DFT results

r²SCAN predicts that CaAuGa (Imm2, #44) has a resistivity × MFP, worst axis of 39.4 ×10⁻¹⁶ Ω m².